DFT results

| crystal | space group | method | remark | mean electron effective mass [electron masses] |
|---|---|---|---|---|
| Ba2Sr2O3 | Cmm2 | DFT (r2SCAN) | doubtful | 0.35 |
| AgTlSnClF5 | P1 | DFT (r2SCAN) | - | 0.78 |
| Mg2LuNbO6 | R3 | DFT-PBEsol | doubtful | 2.18 |
| K6Au2SeS3 | R3 | WC | - | 0.47 |
| Mg5HgO6 | P-3m1 | rSCAN | - | 0.62 |
| Hg2CdSTe2 | Cm | hybrid DFT (HSE06) | - | 0.04 |
| CuAgZnSiTe4 | I-4 | DFT (r2SCAN) | - | 0.08 |
| InAl2P2As | Imm2 | MN15-L | - | 0.33 |
| MgHgC4N4S4 | I-4 | hybrid DFT (HSE06) | - | 1.76 |
| SrSc2Se4 | Fd-3m | DFT-PBEsol | - | 0.60 |
| SrBaSi | P42/mmc | HLE17 | doubtful | 0.88 |
| Ga3Al5As4P4 | R3m | DFT-PBEsol | - | 0.35 |
| FrKCl2 | R-3m | DFT (r2SCAN) | - | 0.41 |
| ZnCdSn3O8 | Cm | AM05 | - | 0.23 |
| CaMgGe | P4/nmm | DFT (r2SCAN) | doubtful | 0.27 |
| Cs2InGaSe4 | C2 | DFT (LDA) | - | 0.24 |